Computed values

ZrSSe(Se-Zr-S)/PtSe2 in AbC BcA stacking, ZrSSe on top and its atoms listed from the bottom, sites lettered from the bottom, anions in capitals, strained to a common lattice; optB86b-vdW (remark: not checked against measurements); electrostatic potential step (vacuum above minus below) 1.6 mV; interlayer shear mode of rigid layers 12.3 cm-1; interlayer breathing mode of rigid layers 30.3 cm-1
a bilayer of H-MoSeTe (Se-Mo-Te from the bottom) in AbA BaB stacking, sites lettered from the bottom, anions in capitals; optB86b-vdW (remark: not checked against measurements); electrostatic potential step (vacuum above minus below) 1291.5 mV; interlayer shear mode of rigid layers 17.6 cm-1; interlayer breathing mode of rigid layers 28.6 cm-1
bilayer of GaSe-type GaInTe2 (Te-Ga-In-Te from the bottom) in AbbA BaaB stacking, sites lettered from the bottom, anions in capitals; HSE06-D3(BJ) on r²SCAN+rVV10 geometries (remark: not checked against measurements); electrostatic potential step (vacuum above minus below) -226.1 mV
SnSSe stacked AbC AcB on a PtSe2 layer, its S side down and Se side up (S-Sn-Se), sites lettered from the bottom, anions in capitals, strained to a common lattice; rev-vdW-DF2 (remark: not checked against measurements; rough, as the gap is nearly or fully closed); electrostatic potential step (vacuum above minus below) 428.9 mV; interlayer shear mode of rigid layers 16.1 cm-1; interlayer breathing mode of rigid layers 25.4 cm-1